We ran r2SCAN+rVV10 with HSE06 band edges on Ba2ZrO4(001) [I4/mmm] grown on BaZrO3(100) [Pm-3m] and found that its valence offset (film less substrate) is 0.0950 eV and its conduction offset (film less substrate) is 0.0258 eV.
When CuInO2(01-12) [R-3m] grown on Cu2O(111) [Pn-3m] is calculated with r2SCAN+rVV10 with HSE06 band edges, the valence offset (film less substrate) is -0.391 eV and the conduction offset (film less substrate) is -0.657 eV.
When NaCl(100) [Fm-3m] grown on GeSe(100) [Pnma] is calculated with r2SCAN+rVV10 with HSE06 band edges, the valence offset (film less substrate) is -2.64 eV and the conduction offset (film less substrate) is 2.71 eV.
We ran r2SCAN+rVV10 with HSE06 band edges on AlAs(110) [F-43m] grown on ScAl3N4(010) [Cm] [wurtzite (11-20)] and found that its valence offset (film less substrate) is 1.69 eV and its conduction offset (film less substrate) is -1.37 eV.
When P63mc BeO(0001)A on Pnma SnSe(100) is calculated with r2SCAN+rVV10 with HSE06 band edges, the valence offset (film less substrate) is -3.82 eV and the conduction offset (film less substrate) is 4.80 eV.
When P41212 SiO2(001) on P63mc AlN(10-10) is calculated with r2SCAN+rVV10 with HSE06 band edges, the valence offset (film less substrate) is -1.61 eV and the conduction offset (film less substrate) is 0.306 eV.
When LiH(100) [Fm-3m] grown on Ca4P2O(001) [I4/mmm] is calculated with r2SCAN+rVV10 with HSE06 band edges, the valence offset (film less substrate) is -1.06 eV and the conduction offset (film less substrate) is 0.871 eV.
When MgF2(101) [P42/mnm] grown on WS2(0001) [P63/mmc] is calculated with r2SCAN+rVV10 with HSE06 band edges, the valence offset (film less substrate) is -4.88 eV and the conduction offset (film less substrate) is 3.25 eV.
When CaCrO4(100) [I41/amd] grown on Pd3P2S8(0001) [P-3m1] is calculated with r2SCAN+rVV10 with HSE06 band edges, the valence offset (film less substrate) is -1.23 eV and the conduction offset (film less substrate) is -0.190 eV.
When P63mc GaN(11-20) on P63/mmc K3P(10-10) is calculated with r2SCAN+rVV10 with HSE06 band edges, the valence offset (film less substrate) is -1.91 eV and the conduction offset (film less substrate) is 0.413 eV.
We ran r2SCAN+rVV10 with HSE06 band edges on CaS(100) [Fm-3m] grown on CaTe(100) [Fm-3m] and found that its valence offset (film less substrate) is -0.989 eV and its conduction offset (film less substrate) is 0.382 eV.
We ran r2SCAN+rVV10 with HSE06 band edges on ZnSe(100) [F-43m] grown on NaN3(01-12) [R-3m] and found that its valence offset (film less substrate) is 1.35 eV and its conduction offset (film less substrate) is -1.54 eV.
We ran r2SCAN+rVV10 with HSE06 band edges on ZnS(110) [F-43m] grown on SbI3(01-12) [R-3], fit 3 and found that its valence offset (film less substrate) is -0.321 eV and its conduction offset (film less substrate) is 0.894 eV.
When RbCl(110) [Fm-3m] grown on PbTe(110) [Fm-3m], fit 3 is calculated with r2SCAN+rVV10 with HSE06 band edges, the valence offset (film less substrate) is -3.32 eV and the conduction offset (film less substrate) is 2.58 eV.
We ran r2SCAN+rVV10 with HSE06 band edges on Fm-3m KCl(100) on Ia-3 Sc2O3(100) and found that its valence offset (film less substrate) is -0.748 eV and its conduction offset (film less substrate) is 0.160 eV.
When LaCuO2(01-12) [R-3m] grown on DyCl3(001) [Cmcm] is calculated with r2SCAN+rVV10 with HSE06 band edges (remark: 4f levels left out), the valence offset (film less substrate) is 0.865 eV and the conduction offset (film less substrate) is -0.104 eV.
We ran r2SCAN+rVV10 with HSE06 band edges on ZnTe(110) [F-43m] grown on PbSe(110) [Fm-3m] and found that its valence offset (film less substrate) is -0.0483 eV and its conduction offset (film less substrate) is 1.67 eV.
When F-43m AlP(110) on Pmc21 AlGaN2(100) [wurtzite (11-20)] is calculated with r2SCAN+rVV10 with HSE06 band edges, the valence offset (film less substrate) is 1.07 eV and the conduction offset (film less substrate) is -1.06 eV.
We ran r2SCAN+rVV10 with HSE06 band edges on LiCl(100) [Fm-3m] grown on Ga2AsP(001) [P-4m2] [zincblende (100)] and found that its valence offset (film less substrate) is -3.77 eV and its conduction offset (film less substrate) is 2.37 eV.
We ran r2SCAN+rVV10 with HSE06 band edges on MgF2(100) [P42/mnm] grown on CsHgF3(100) [Pm-3m] and found that its valence offset (film less substrate) is -2.59 eV and its conduction offset (film less substrate) is 4.71 eV.
When Fm-3m KF(100) on Cmcm Ta3N5(110) is calculated with r2SCAN+rVV10 with HSE06 band edges, the valence offset (film less substrate) is -4.11 eV and the conduction offset (film less substrate) is 2.05 eV.
We ran r2SCAN+rVV10 with HSE06 band edges on Fm-3m CaO(100) on Fm-3m BaTe(100) and found that its valence offset (film less substrate) is -1.88 eV and its conduction offset (film less substrate) is 1.39 eV.
We ran r2SCAN+rVV10 with HSE06 band edges on Fm-3m MgS(100) on F-43m GaAs(100) and found that its valence offset (film less substrate) is -2.19 eV and its conduction offset (film less substrate) is 0.343 eV.
We ran r2SCAN+rVV10 with HSE06 band edges on SnO2(101) [P42/mnm] grown on KBrO3(11-20) [R3m] and found that its valence offset (film less substrate) is 0.191 eV and its conduction offset (film less substrate) is -1.74 eV.